{"compound": "In5Ga2P7 (indium gallium phosphide)", "space_group": "R3m", "system": "tin-on-gallium substitution (site 1 of 2), site fraction 1/6", "method": "HSE", "remark": "doubtful: a missing or small moment may come from starting with too little spin, or none", "net spin magnetisation per cell [μ_B]": 0.002, "maximum site-projected spin moment [μ_B]": 0.000}
{"compound": "Al3In4P5Sb2", "space_group": "Cm", "system": "neutral vacant indium site (site 3 of 4), 42-atom supercell", "method": "optPBE-vdW", "remark": "doubtful: the moment doesn't fit the electron count, so bands are partly filled on this k-mesh", "net spin magnetisation per cell [μ_B]": 0.754, "maximum site-projected spin moment [μ_B]": 0.055}
{"compound": "Li7AuN2 (lithium gold nitride)", "space_group": "Cmmm", "system": "neutral vacant gold site, 40-atom supercell", "method": "r²SCAN+rVV10", "remark": "doubtful: the moment doesn't fit the electron count, so bands are partly filled on this k-mesh", "net spin magnetisation per cell [μ_B]": 0.852, "maximum site-projected spin moment [μ_B]": 0.021}
{"compound": "vacancy-ordered double perovskite TiK2Cl6", "system": "neutral vacant chlorine site, 36-atom supercell", "method": "GGA-PBEsol", "net spin magnetisation per cell [μ_B]": 1, "maximum site-projected spin moment [μ_B]": 0.245}
{"compound": "BiTaO4", "space_group": "P-1", "system": "P substituting for O (site 3 of 8), 1 in 16", "method": "r²SCAN+D3(BJ)", "net spin magnetisation per cell [μ_B]": 1, "maximum site-projected spin moment [μ_B]": 0.532}
{"compound": "Co3Al3Si (cobalt aluminum silicide)", "space_group": "R-3m", "system": "neutral silicon self-interstitial, 28-atom supercell", "method": "r²SCAN", "remark": "doubtful", "net spin magnetisation per cell [μ_B]": 6.549}
{"compound": "Cd2Mg2Se3Te", "space_group": "R3m", "system": "bismuth-on-tellurium substitution, site fraction 1/4", "method": "DFT-LDA", "remark": "doubtful: the moment doesn't fit the electron count, so bands are partly filled on this k-mesh", "net spin magnetisation per cell [μ_B]": 0.586, "maximum site-projected spin moment [μ_B]": 0.150}
{"compound": "CsAuS (cesium gold sulfide)", "space_group": "Cmcm", "system": "antimony-on-sulfur substitution, site fraction 1/8", "method": "TASK", "net spin magnetisation per cell [μ_B]": 0.998, "maximum site-projected spin moment [μ_B]": 0.322}